DFT results

formula & symmetry & method & result \\
\hline
C$_{12}$H$_{14}$Br$_{2}$N$_{2}$Zn & C2/c, No. 15 & r2SCAN+rVV10 & C 2p electron count per atom (filled states) 2.9; VBM-referenced center of mass of the occupied C 2p partial DOS -4.37 eV; Br 4p electron count per atom (filled states) 5.7; VBM-referenced center of mass of the occupied Br 4p partial DOS -1.44 eV \\
Ga$_{3}$IrMg & P2$_{1}$/m, No. 11 & r²SCAN & reflectivity at 450 nm 55 %; reflectivity at 550 nm 57 %; reflectivity at 633 nm 59 %; reflectivity at 650 nm 59 % \\
HfHgSe$_{2}$ & R3m, No. 160 & r2SCAN+rVV10 & energy above hull (E$_{hull}$) 52 meV/atom; energy of cohesion 4.32 eV atom⁻¹; density 8.22 g/cm^3; formation energy per atom including spin-orbit coupling -1.086 eV atom⁻¹ \\
MgRuSn & Imma & r²SCAN & Ru 4d electron count per atom (filled states) 7.9; occupied Ru 4d band center relative to the Fermi level -1.92 eV; Sn 5s electron count per atom (filled states) 1.4; occupied Sn 5s band center relative to the Fermi level -7.95 eV; Sn 5p electron count per atom (filled states) 2.9; occupied Sn 5p band center relative to the Fermi level -3.23 eV \\
Cu2Ta4O11 & C2/c & r²SCAN & volume per atom 12 Å3/atom \\
SrMg2Zn2Ga2 & R-3m & r²SCAN & electric field gradient (EFG) V$_{zz}$ at strontium nuclei -0.95 ×10²¹ V/m²; asymmetry parameter η of the Sr EFG tensor 0.00; absolute value of the nuclear quadrupole coupling constant of strontium 7.04 MHz; highest NQR transition frequency for Sr 1.17 MHz; electric field gradient (EFG) V$_{zz}$ at magnesium nuclei 0.17 ×10²¹ V/m²; asymmetry parameter η of the Mg EFG tensor 0.00 \\
GaLaRh & P4/nmm, No. 129 & r²SCAN & electric field gradient (EFG) V$_{zz}$ at lanthanum nuclei -5.31 ×10²¹ V/m²; asymmetry parameter η of the La EFG tensor 0.00; absolute value of the nuclear quadrupole coupling constant of lanthanum 26.4 MHz; highest NQR transition frequency for La 5.66 MHz; electric field gradient (EFG) V$_{zz}$ at rhodium nuclei 1.78 ×10²¹ V/m²; asymmetry parameter η of the Rh EFG tensor 0.00 \\
O$_{3}$SnZn & R$\bar{3}$c, No. 167 & r²SCAN & band-gap shift per unit pressure 49.1 meV/GPa; computed derivative of the band gap with respect to ln V -9.11 eV; computed volume deformation potential of the minimum direct band gap -9.11 eV; bulk modulus −V(∂P/∂V) 185 GPa \\
AsFe$_{2}$P & Pmc2$_{1}$, No. 26 & r²SCAN & average atomic basin volume of iron from Bader analysis 10.0 Å3; average atomic basin volume of arsenic from Bader analysis 15.5 Å3; average atomic basin volume of phosphorus from Bader analysis 15.1 Å3 \\
PtU & Cmcm, No. 63 & r²SCAN & formation enthalpy -0.8 eV atom⁻¹ \\
Ga$_{4}$Hf$_{2}$Y & I4/mmm, No. 139 & r²SCAN & plasma energy 4.14 eV; Fermi velocity v$_{F}$ (rms) 4.81 ×10⁵ m/s; ρ$_{0}$ × λ 14.4 ×10⁻¹⁶ Ω m²; smallest intraband plasma frequency 3.62 eV; largest principal value of ω$_{p}$ 5.03 eV; ρλ product along the best axis 10.3 ×10⁻¹⁶ Ω m² \\
Na3BiPu2Se6 & C2/m & r2SCAN+rVV10 & mean atoms-in-molecules (AIM) charge on Na 0.86 e; mean atoms-in-molecules (AIM) charge on Bi 1.19 e; mean atoms-in-molecules (AIM) charge on Pu 1.73 e; mean atoms-in-molecules (AIM) charge on Se -1.20 e \\